Calculated properties

formula; space group; system; method; remark; formation energy [eV per atom]; lab value
SrMgZnN2; P2/c; -; MACE-MPA-0 (machine-learned potential); -; -0.5; -
LiY4Cr3Sn4; P63mc; -; PBE; -; -0.3; -
Sr2BiTaO6; P4/mmm; -; LAK; doubtful: it includes the strain energy of another functional's geometry; -2.6; -
CrPdOSe; Pm; -; LDA; -; -0.8; -
Ba2CoP3; P21/c; -; PBE; -; -0.8; -
PtNiSi2; Pmn21; -; PET-OMat-S (machine-learned potential); -; -0.6; -
Sc3YGaN5; Cm; -; PBE; doubtful: it includes the strain energy of another functional's geometry; -1.6; -
AgCuPdGe; F-43m; -; PBEsol; -; -0.1; -
Cd2HgF6; P-3m1; -; PBEsol; -; -1.9; -
nickel monosilicide; P63/mmc; -; r2SCAN; -; 0.0; NiSi (Pnma): formation enthalpy = -20.5 kcal/mol, or -0.444 eV/atom (298 K, listed as formation energy)
LiCuAsCl; Pmmn; -; PBEsol; -; -0.7; -
ordered In0.25Ga0.25Sc0.5N; P-42m; -; SevenNet-l3i5+D3(BJ) (machine-learned potential); -; -1.0; -
tin monoxide; Cmc21; -; rev-vdW-DF2; -; -1.3; SnO (tetragonal, P4/nmm): formation enthalpy = -286 kJ/mol
CsS2O6; Fd-3m; -; PBE+D3; doubtful: it includes the strain energy of another functional's geometry; -0.7; -
Ti3SnO8; Immm; -; r2SCAN; -; -2.9; -
ordered MoTaS3.5Se0.5; P3m1; -; PBE; doubtful: it includes the strain energy of another functional's geometry; -0.9; -
MgY2Te4; P-6m2; -; PBE; -; -1.0; -
SnTeO5; Pnma; -; PBE+D3(BJ); doubtful: it includes the strain energy of another functional's geometry; -1.0; -
ordered HfS1.75Se0.25; R3m; -; MACE-MPA-0 (machine-learned potential); -; -1.5; -
InGa3B2P6; P3m1; -; PBE; doubtful: it includes the strain energy of another functional's geometry; -0.1; -
Dy2Co3Ge5; C2/c; -; PBE; -; -0.6; -
TiW; P3m1; -; PBE; doubtful: it includes the strain energy of another functional's geometry; 0.3; -
fluorite-type strontium chloride; -; Pbcn starting configuration; PBE+D3(BJ); -; -2.6; formation enthalpy = -828.9 kJ/mol (cubic, 298 K)
PbSi4CGe4; Imm2; -; r2SCAN; -; 0.3; -